DFT results

Formula	Space group	Case	Theory	Remark	Result
ordered SnAs0.8P0.2	I4/mmm	(100) surface, 4.0 Å thick film	HISS	doubtful	DOS within ~0.2 eV of E_F 0.290 states/eV per atom
Hf5C4N	I4/m	(001) surface, 6.9 Å thick film	r²SCAN	-	DOS within ~0.2 eV of E_F 0.164 states/eV per atom
Zr2Al3	Fdd2	(100) surface, 11.9 Å thick film	GGA-PBEsol	-	DOS within ~0.2 eV of E_F 0.692 states/eV per atom
CaIr4Si2	P42/mnm	(001) surface, 7.6 Å thick film	r²SCAN	-	DOS within ~0.2 eV of E_F 0.740 states/eV per atom
SrZn2	P63/mmc	(10-10) surface, 10.0 Å thick film	HSE	-	DOS within ~0.2 eV of E_F 0.524 states/eV per atom
LuCuAl	P-62m	(10-10) surface, 18.1 Å thick film	GGA-PBEsol	doubtful	DOS within ~0.2 eV of E_F 0.535 states/eV per atom
Zr3In2Al	P4/mmm	(110) surface, 4.4 Å thick film	DFT-LDA	-	DOS within ~0.2 eV of E_F 1.954 states/eV per atom
Ta7Mo	R-3m	-	HSE	-	DOS within ~0.2 eV of E_F 0.912 states/eV per atom
CaHgSn	P63mc	-	r2SCAN+SOC	-	DOS within ~0.2 eV of E_F 0.115 states/eV per atom
Ag4Cu3	C2/m	(001) surface, 7.5 Å film	HISS	doubtful	DOS within ~0.2 eV of E_F 0.206 states/eV per atom
Hf5Ru4In	P4/mmm	(110) surface, 9.0 Å thick film	r²SCAN	-	DOS within ~0.2 eV of E_F 0.613 states/eV per atom
RhCu8	I4/mmm	(110) surface, 5.4 Å thick film	GGA-PBEsol	-	DOS within ~0.2 eV of E_F 0.462 states/eV per atom
RhBi2	P21/c	(010) surface, 13.6 Å film	EV93	-	DOS within ~0.2 eV of E_F 0.473 states/eV per atom
RuPt2	I4/mmm	(001) surface, 5.8 Å thick film	HISS	doubtful	DOS within ~0.2 eV of E_F 0.722 states/eV per atom
Ti3Cu2O	P4132	(001) surface, 5.0 Å thick film	r²SCAN	-	DOS within ~0.2 eV of E_F 0.919 states/eV per atom
CuSn4	P4/nbm	(101) surface, 6.4 Å thick film	N12	-	DOS within ~0.2 eV of E_F 0.467 states/eV per atom
FePt	C2/m	(100) surface, 8.6 Å film	vdW-DF2	-	DOS within ~0.2 eV of E_F 0.860 states/eV per atom; spin polarization P close to the Fermi level -62.66 %; maximum spin magnetic moment on a single atom 3.010 μB
Ta2WMo2	Fmm2	(010) surface, 4.6 Å thick film	HSE	-	DOS within ~0.2 eV of E_F 0.885 states/eV per atom
V2NiCu	P4/mmm	(110) surface, 5.3 Å thick film	GGA-PBEsol	-	DOS within ~0.2 eV of E_F 1.205 states/eV per atom
ScZrSi	P4/nmm	(100) surface, 4.0 Å thick film	r2SCAN+rVV10	-	DOS within ~0.2 eV of E_F 1.743 states/eV per atom
VFeGa	I4mm	(110) surface, 14.1 Å film	r²SCAN	-	DOS within ~0.2 eV of E_F 0.762 states/eV per atom
PtNi3Al6	P3m1	-	GGA-PBEsol	-	DOS within ~0.2 eV of E_F 0.238 states/eV per atom; G_VRH 84.68 GPa; polycrystalline Young's modulus (Hill) 213.0 GPa; elastic tensor component C11 245.9 GPa; elastic tensor component C12 96.15 GPa; elastic tensor component C13 84.37 GPa
Mg8Bi	I4/mmm	(110) surface, 13.7 Å thick film	HSE	-	DOS within ~0.2 eV of E_F 0.441 states/eV per atom
Nb2Ir2In	P4/mbm	(101) surface, 9.6 Å thick film	MGGAC	-	DOS within ~0.2 eV of E_F 0.670 states/eV per atom
trinickel aluminide	Pmmn	(100) surface, 4.0 Å thick film	HSE	-	DOS within ~0.2 eV of E_F 0.543 states/eV per atom
CoPt3	R-3m	(11-20) surface, 4.1 Å thick film	optB88-vdW	-	DOS within ~0.2 eV of E_F 1.605 states/eV per atom; spin polarization P close to the Fermi level -56.85 %; maximum spin magnetic moment on a single atom 2.150 μB
Sc4RhNi2	R-3m	(0001) surface, 21.6 Å thick film	TASK	-	DOS within ~0.2 eV of E_F 0.451 states/eV per atom
Ca2Rh	I4/mcm	(101) surface, 11.5 Å film	optB86b-vdW	-	DOS within ~0.2 eV of E_F 0.633 states/eV per atom
GdScGe	I4/mmm	(100) surface, 4.2 Å thick film	HSE12s	doubtful	DOS within ~0.2 eV of E_F 0.494 states/eV per atom; spin polarization P close to the Fermi level 97.05 %
Ca2PtAu	P21/m	(010) surface, 6.6 Å thick film	r²SCAN	-	DOS within ~0.2 eV of E_F 0.471 states/eV per atom
Ru2NiCuAl4	I4mm	-	GGA-PBEsol	-	DOS within ~0.2 eV of E_F 0.367 states/eV per atom; G_VRH 87.34 GPa; polycrystalline Young's modulus (Hill) 226.3 GPa; elastic tensor component C11 305.7 GPa; elastic tensor component C12 95.57 GPa; elastic tensor component C13 160.2 GPa
CrMnCoSi	F-43m	(110) surface, 5.9 Å thick film	r²SCAN	-	DOS within ~0.2 eV of E_F 0.410 states/eV per atom; spin polarization P close to the Fermi level 29.65 %; maximum spin magnetic moment on a single atom 4.139 μB